With HSE06 (partly with r2SCAN force constants) + T-matrix and Boltzmann transport, we obtain for Sn(B) in c-BN ([defect] = 1×10²⁰ cm⁻³, q = +1, ignoring scattering from mobile carriers) (remark: the same calculation in r2SCAN missed its lab check on dopants that give free carriers; the defect's scattering is probably a little low; from a small supercell, whose images affect the defect strongly) a mean phonon-defect scattering rate (3 THz) of 3.6 ns⁻¹, a mean phonon-defect scattering rate (4 THz) of 27 ns⁻¹, a mean phonon-defect scattering rate (6 THz) of 780 ns⁻¹, a mean phonon-defect scattering rate (8 THz) of 99 ns⁻¹, a mean phonon-defect scattering rate (12 THz) of 72 ns⁻¹ and a mean phonon-defect scattering rate (16 THz) of 100 ns⁻¹.
With r2SCAN + T-matrix and Boltzmann transport, we obtain for Mn on C's site in 3C-SiC (charge +2, 3 unpaired electrons, Mn relaxed off the site, like an interstitial beside a vacancy, no free-carrier scattering, 1e20 defects/cm³) (remark: this method missed its lab check on dopants that give free carriers; the defect's scattering is probably a little low; leaves out scattering by the defect's spin or reorientation) a mean phonon-defect scattering rate (2 THz) of 0.90 ns⁻¹, a mean phonon-defect scattering rate (3 THz) of 11 ns⁻¹, a mean phonon-defect scattering rate (4 THz) of 260 ns⁻¹, a mean phonon-defect scattering rate (6 THz) of 180 ns⁻¹, a mean phonon-defect scattering rate (8 THz) of 230 ns⁻¹ and a mean phonon-defect scattering rate (12 THz) of 160 ns⁻¹.
With r2SCAN + T-matrix and Boltzmann transport, we obtain for Zn(Ga) in beta-Ga2O3 (tetrahedrally coordinated Ga site, charge state -1, free-carrier scattering neglected, defect concentration 1 × 10²⁰ cm⁻³) (remark: this method missed its lab check on dopants that give free carriers; the defect's scattering is probably a little low; the longest shear waves are probably too slow) a mean phonon-defect scattering rate (1 THz) of 0.084 ns⁻¹.
With PBEsol (partly with r2SCAN force constants) + T-matrix and Boltzmann transport, we obtain for P(As) in c-BAs (neutral defects at 1e20 cm⁻³) (remark: the same calculation in r2SCAN missed its lab check) a mean phonon-defect scattering rate (1.5 THz) of 0.084 ns⁻¹, a mean phonon-defect scattering rate (2 THz) of 0.27 ns⁻¹, a mean phonon-defect scattering rate (3 THz) of 1.4 ns⁻¹, a mean phonon-defect scattering rate (4 THz) of 6.9 ns⁻¹, a mean phonon-defect scattering rate (6 THz) of 44 ns⁻¹ and a mean phonon-defect scattering rate (8 THz) of 46 ns⁻¹.
With PBEsol (partly with r2SCAN force constants) + T-matrix and Boltzmann transport, we obtain for F(C) in diamond (C) (charge state +2, 1 unpaired electron, free-carrier scattering neglected, defect concentration 1 × 10²⁰ cm⁻³) (remark: the same calculation in r2SCAN missed its lab check on dopants that give free carriers; leaves out scattering by the defect's spin or reorientation; from a small supercell, whose images affect the defect strongly; rough, as a distortion around the defect is nearly unstable; rough, as it relaxed to another structure than r2SCAN's; that move may be an artifact of one k-point) a mean phonon-defect scattering rate (4 THz) of 3.9 ns⁻¹, a mean phonon-defect scattering rate (6 THz) of 6.0 ns⁻¹, a mean phonon-defect scattering rate (8 THz) of 73 ns⁻¹, a mean phonon-defect scattering rate (12 THz) of 67 ns⁻¹, a mean phonon-defect scattering rate (16 THz) of 170 ns⁻¹ and a mean phonon-defect scattering rate (24 THz) of 110 ns⁻¹.
Calculations on Au on Zn's site in ZnInGaO4 (R3m) (ordered model, charge +1, no free-carrier scattering, 1e20 defects/cm³) with HSE06 (partly with r2SCAN force constants) + T-matrix and Boltzmann transport (remark: the same calculation in r2SCAN missed its lab check on dopants that give free carriers; the defect's scattering is probably a little low; the real, disordered material conducts heat much less well) yield a mean phonon-defect scattering rate (0.5 THz) of 0.048 ns⁻¹, a mean phonon-defect scattering rate (1 THz) of 0.92 ns⁻¹, a mean phonon-defect scattering rate (1.5 THz) of 7.7 ns⁻¹, a mean phonon-defect scattering rate (2 THz) of 79 ns⁻¹, a mean phonon-defect scattering rate (3 THz) of 77 ns⁻¹ and a mean phonon-defect scattering rate (4 THz) of 80 ns⁻¹.
Calculations on Ni(Al) in alpha-Al2O3 (defect density 1e20 cm-3, -1 charge state, 2 unpaired spins, electron-phonon scattering not included) with r2SCAN + T-matrix and Boltzmann transport (remark: this method missed its lab check on dopants that give free carriers; the defect's scattering is probably a little low; leaves out scattering by the defect's spin or reorientation) yield a mean phonon-defect scattering rate (2 THz) of 0.19 ns⁻¹, a mean phonon-defect scattering rate (3 THz) of 1.3 ns⁻¹, a mean phonon-defect scattering rate (4 THz) of 5.9 ns⁻¹, a mean phonon-defect scattering rate (6 THz) of 100 ns⁻¹, a mean phonon-defect scattering rate (8 THz) of 100 ns⁻¹ and a mean phonon-defect scattering rate (12 THz) of 94 ns⁻¹.
With r2SCAN + T-matrix and Boltzmann transport, we obtain for interstitial W in wurtzite AlN (P63mc) (neutral, 1e20 defects/cm³) (remark: this method missed its lab check) a mean phonon-defect scattering rate (2 THz) of 7.4 ns⁻¹, a mean phonon-defect scattering rate (3 THz) of 60 ns⁻¹, a mean phonon-defect scattering rate (4 THz) of 270 ns⁻¹, a mean phonon-defect scattering rate (6 THz) of 260 ns⁻¹, a mean phonon-defect scattering rate (8 THz) of 200 ns⁻¹ and a mean phonon-defect scattering rate (12 THz) of 260 ns⁻¹.
Calculations on Sb(As) in zinc-blende AlAs (neutral defects at 1e20 cm⁻³) with PBEsol (partly with r2SCAN force constants) + T-matrix and Boltzmann transport (remark: the same calculation in r2SCAN missed its lab check) yield a mean phonon-defect scattering rate (0.5 THz) of 0.010 ns⁻¹, a mean phonon-defect scattering rate (1 THz) of 0.24 ns⁻¹, a mean phonon-defect scattering rate (1.5 THz) of 2.7 ns⁻¹, a mean phonon-defect scattering rate (2 THz) of 41 ns⁻¹, a mean phonon-defect scattering rate (3 THz) of 35 ns⁻¹ and a mean phonon-defect scattering rate (4 THz) of 31 ns⁻¹.
Calculations on Mn(Ga) in wurtzite GaN (neutral defect with 4 unpaired electrons, concentration 1 × 10²⁰ cm⁻³) with PBEsol (partly with r2SCAN force constants) + T-matrix and Boltzmann transport (remark: the same calculation in r2SCAN missed its lab check; leaves out scattering by the defect's spin or reorientation; from a small supercell, whose images affect the defect strongly; sensitive to a small gap between the defect's levels) yield a mean phonon-defect scattering rate (1 THz) of 0.16 ns⁻¹, a mean phonon-defect scattering rate (1.5 THz) of 0.81 ns⁻¹, a mean phonon-defect scattering rate (2 THz) of 2.7 ns⁻¹, a mean phonon-defect scattering rate (3 THz) of 18 ns⁻¹, a mean phonon-defect scattering rate (4 THz) of 45 ns⁻¹ and a mean phonon-defect scattering rate (6 THz) of 27 ns⁻¹.
With PBEsol (partly with r2SCAN force constants) + T-matrix and Boltzmann transport, we obtain for Rh(In) in bixbyite In2O3 (Ia-3) (indium site of S6 point symmetry, uncharged, [defect] = 1 × 10²⁶ m⁻³) (remark: the same calculation in r2SCAN missed its lab check) a mean phonon-defect scattering rate (0.5 THz) of 0.012 ns⁻¹, a mean phonon-defect scattering rate (1 THz) of 0.15 ns⁻¹, a mean phonon-defect scattering rate (1.5 THz) of 0.68 ns⁻¹, a mean phonon-defect scattering rate (2 THz) of 2.2 ns⁻¹, a mean phonon-defect scattering rate (3 THz) of 23 ns⁻¹ and a mean phonon-defect scattering rate (4 THz) of 34 ns⁻¹.
Calculations on La(Ge) in zinc-blende Ge0.5Si0.5 (F-43m) (ordered approximant, charge state q = -1, La off-centering with interstitial–vacancy pair character, 1 x 10^20 defects per cm³, electron–phonon scattering not included) with PBEsol (partly with r2SCAN force constants) + T-matrix and Boltzmann transport (remark: the same calculation in r2SCAN missed its lab check on dopants that give free carriers; from a small supercell, whose images affect the defect strongly; the real, disordered material conducts heat much less well; rough, as an atom is too loosely held to be harmonic) yield a mean phonon-defect scattering rate (0.5 THz) of 0.34 ns⁻¹, a mean phonon-defect scattering rate (1 THz) of 8.5 ns⁻¹, a mean phonon-defect scattering rate (1.5 THz) of 190 ns⁻¹, a mean phonon-defect scattering rate (2 THz) of 180 ns⁻¹, a mean phonon-defect scattering rate (3 THz) of 140 ns⁻¹ and a mean phonon-defect scattering rate (4 THz) of 140 ns⁻¹.
With PBEsol (partly with r2SCAN force constants) + T-matrix and Boltzmann transport, we obtain for Sb(Ge) in argutite (GeO2) ([defect] = 1×10²⁰ cm⁻³, q = +1, ignoring scattering from mobile carriers) (remark: the same calculation in r2SCAN missed its lab check on dopants that give free carriers; the defect's scattering is probably a little low) a mean phonon-defect scattering rate (1.5 THz) of 0.18 ns⁻¹, a mean phonon-defect scattering rate (2 THz) of 0.56 ns⁻¹, a mean phonon-defect scattering rate (3 THz) of 3.8 ns⁻¹, a mean phonon-defect scattering rate (4 THz) of 41 ns⁻¹, a mean phonon-defect scattering rate (6 THz) of 26 ns⁻¹ and a mean phonon-defect scattering rate (8 THz) of 31 ns⁻¹.
Calculations on Ge(In) in zinc-blende InAs ([defect] = 1×10²⁰ cm⁻³, q = +1, ignoring scattering from mobile carriers) with PBEsol (partly with r2SCAN force constants) + T-matrix and Boltzmann transport (remark: the same calculation in r2SCAN missed its lab check on dopants that give free carriers; the defect's scattering is probably a little low; the host's gap nearly or wholly closes in this functional) yield a mean phonon-defect scattering rate (0.5 THz) of 0.033 ns⁻¹, a mean phonon-defect scattering rate (1 THz) of 1.6 ns⁻¹, a mean phonon-defect scattering rate (1.5 THz) of 32 ns⁻¹ and a mean phonon-defect scattering rate (2 THz) of 49 ns⁻¹.
With r2SCAN + T-matrix and Boltzmann transport, we obtain for a substitutional vanadium atom in Ge-I (defect density 1e20 cm-3, -1 charge state, 2 unpaired spins, electron-phonon scattering not included) (remark: this method missed its lab check on dopants that give free carriers; leaves out scattering by the defect's spin or reorientation) a mean phonon-defect scattering rate (0.5 THz) of 0.063 ns⁻¹, a mean phonon-defect scattering rate (1 THz) of 1.2 ns⁻¹, a mean phonon-defect scattering rate (1.5 THz) of 11 ns⁻¹, a mean phonon-defect scattering rate (2 THz) of 90 ns⁻¹, a mean phonon-defect scattering rate (3 THz) of 53 ns⁻¹ and a mean phonon-defect scattering rate (4 THz) of 9.0 ns⁻¹.
With r2SCAN + T-matrix and Boltzmann transport, we obtain for the P vacancy in zinc-blende BP ([defect] = 1×10²⁰ cm⁻³, q = +1, ignoring scattering from mobile carriers) (remark: this method missed its lab check on dopants that give free carriers; a lower structure may have been missed; this charge state may not be the stable one) a mean phonon-defect scattering rate (1.5 THz) of 0.27 ns⁻¹, a mean phonon-defect scattering rate (2 THz) of 0.89 ns⁻¹, a mean phonon-defect scattering rate (3 THz) of 5.0 ns⁻¹, a mean phonon-defect scattering rate (4 THz) of 18 ns⁻¹, a mean phonon-defect scattering rate (6 THz) of 140 ns⁻¹ and a mean phonon-defect scattering rate (8 THz) of 180 ns⁻¹.
Calculations on Si(As) in zinc-blende GaAs (F-43m) ([defect] = 1×10²⁰ cm⁻³, q = -1, ignoring scattering from mobile carriers) with HSE06 (partly with r2SCAN force constants) + T-matrix and Boltzmann transport (remark: the same calculation in r2SCAN missed its lab check on dopants that give free carriers; the defect's scattering is probably a little low) yield a mean phonon-defect scattering rate (0.5 THz) of 0.0054 ns⁻¹, a mean phonon-defect scattering rate (1 THz) of 0.096 ns⁻¹, a mean phonon-defect scattering rate (1.5 THz) of 0.65 ns⁻¹, a mean phonon-defect scattering rate (2 THz) of 5.5 ns⁻¹, a mean phonon-defect scattering rate (3 THz) of 20 ns⁻¹ and a mean phonon-defect scattering rate (4 THz) of 5.1 ns⁻¹.
With r2SCAN + T-matrix and Boltzmann transport, we obtain for Li(Zn) in wurtzite ZnO (P63mc) ([defect] = 1×10²⁰ cm⁻³, q = -1, ignoring scattering from mobile carriers) (remark: this method missed its lab check on dopants that give free carriers; the defect's scattering is probably a little low) a mean phonon-defect scattering rate (1.5 THz) of 1.1 ns⁻¹, a mean phonon-defect scattering rate (2 THz) of 3.3 ns⁻¹, a mean phonon-defect scattering rate (3 THz) of 27 ns⁻¹ and a mean phonon-defect scattering rate (4 THz) of 44 ns⁻¹.
Calculations on a vanadium substitutional on Mg in MgO (Fm-3m) (neutral defect with 3 unpaired electrons, concentration 1 × 10²⁰ cm⁻³) with PBEsol (partly with r2SCAN force constants) + T-matrix and Boltzmann transport (remark: the same calculation in r2SCAN missed its lab check; leaves out scattering by the defect's spin or reorientation) yield a mean phonon-defect scattering rate (2 THz) of 0.20 ns⁻¹, a mean phonon-defect scattering rate (3 THz) of 0.96 ns⁻¹, a mean phonon-defect scattering rate (4 THz) of 2.9 ns⁻¹, a mean phonon-defect scattering rate (6 THz) of 17 ns⁻¹, a mean phonon-defect scattering rate (8 THz) of 41 ns⁻¹ and a mean phonon-defect scattering rate (12 THz) of 43 ns⁻¹.
With HSE06 (partly with r2SCAN force constants) + T-matrix and Boltzmann transport, we obtain for Ar(i) in diamond cubic Si (Fd-3m) (neutral defects at 1e20 cm⁻³) (remark: the same calculation in r2SCAN missed its lab check) a mean phonon-defect scattering rate (1 THz) of 0.12 ns⁻¹, a mean phonon-defect scattering rate (1.5 THz) of 0.68 ns⁻¹, a mean phonon-defect scattering rate (2 THz) of 2.8 ns⁻¹, a mean phonon-defect scattering rate (3 THz) of 41 ns⁻¹, a mean phonon-defect scattering rate (4 THz) of 120 ns⁻¹ and a mean phonon-defect scattering rate (6 THz) of 160 ns⁻¹.
Calculations on P(Al) in AlSb (F-43m) (neutral defects at 1e20 cm⁻³) with r2SCAN + T-matrix and Boltzmann transport (remark: this method missed its lab check) yield a mean phonon-defect scattering rate (0.5 THz) of 0.48 ns⁻¹, a mean phonon-defect scattering rate (1 THz) of 15 ns⁻¹, a mean phonon-defect scattering rate (1.5 THz) of 190 ns⁻¹, a mean phonon-defect scattering rate (2 THz) of 70 ns⁻¹ and a mean phonon-defect scattering rate (3 THz) of 46 ns⁻¹.
With r2SCAN + T-matrix and Boltzmann transport, we obtain for Al(In) in ZB InP (neutral defects at 1e20 cm⁻³) (remark: this method missed its lab check) a mean phonon-defect scattering rate (0.5 THz) of 0.035 ns⁻¹, a mean phonon-defect scattering rate (1 THz) of 0.71 ns⁻¹, a mean phonon-defect scattering rate (1.5 THz) of 5.4 ns⁻¹, a mean phonon-defect scattering rate (2 THz) of 22 ns⁻¹ and a mean phonon-defect scattering rate (3 THz) of 84 ns⁻¹.
With PBEsol (partly with r2SCAN force constants) + T-matrix and Boltzmann transport, we obtain for Mo on Ga's site in zinc-blende GaP (F-43m) (charge +1, 2 unpaired electrons, no free-carrier scattering, 1e20 defects/cm³) (remark: the same calculation in r2SCAN missed its lab check on dopants that give free carriers; the defect's scattering is probably a little low; leaves out scattering by the defect's spin or reorientation; from a small supercell, whose images affect the defect strongly) a mean phonon-defect scattering rate (0.5 THz) of 0.011 ns⁻¹, a mean phonon-defect scattering rate (1 THz) of 0.21 ns⁻¹, a mean phonon-defect scattering rate (1.5 THz) of 1.5 ns⁻¹, a mean phonon-defect scattering rate (2 THz) of 8.6 ns⁻¹ and a mean phonon-defect scattering rate (3 THz) of 42 ns⁻¹.
Calculations on H(i) in m-HfO2 ([defect] = 1×10²⁰ cm⁻³, q = +1, ignoring scattering from mobile carriers) with PBEsol (partly with r2SCAN force constants) + T-matrix and Boltzmann transport (remark: the same calculation in r2SCAN missed its lab check on dopants that give free carriers; the defect's scattering is probably a little low; the host's anharmonic force constants fit less well than usual) yield a mean phonon-defect scattering rate (1.5 THz) of 0.44 ns⁻¹, a mean phonon-defect scattering rate (2 THz) of 1.6 ns⁻¹, a mean phonon-defect scattering rate (3 THz) of 9.5 ns⁻¹, a mean phonon-defect scattering rate (4 THz) of 23 ns⁻¹, a mean phonon-defect scattering rate (6 THz) of 41 ns⁻¹ and a mean phonon-defect scattering rate (8 THz) of 54 ns⁻¹.
Calculations on Al on Ga's site in zinc-blende GaSb (F-43m) (neutral, 1e20 defects/cm³) with PBEsol (partly with r2SCAN force constants) + T-matrix and Boltzmann transport (remark: the same calculation in r2SCAN missed its lab check; the host's gap nearly or wholly closes in this functional) yield a mean phonon-defect scattering rate (0.5 THz) of 0.0092 ns⁻¹, a mean phonon-defect scattering rate (1 THz) of 0.22 ns⁻¹, a mean phonon-defect scattering rate (1.5 THz) of 4.8 ns⁻¹, a mean phonon-defect scattering rate (2 THz) of 11 ns⁻¹ and a mean phonon-defect scattering rate (3 THz) of 1.6 ns⁻¹.
Calculations on B(Zr) in baddeleyite (ZrO2) (charge state -1, off-site B (interstitial–vacancy-like), free-carrier scattering neglected, defect concentration 1×10²⁰ cm⁻³) with r2SCAN + T-matrix and Boltzmann transport (remark: this method missed its lab check on dopants that give free carriers; the defect's scattering is probably a little low; the host's anharmonic force constants fit less well than usual) yield a mean phonon-defect scattering rate (1.5 THz) of 7.9 ns⁻¹, a mean phonon-defect scattering rate (2 THz) of 26 ns⁻¹, a mean phonon-defect scattering rate (3 THz) of 110 ns⁻¹, a mean phonon-defect scattering rate (4 THz) of 140 ns⁻¹, a mean phonon-defect scattering rate (6 THz) of 180 ns⁻¹ and a mean phonon-defect scattering rate (8 THz) of 190 ns⁻¹.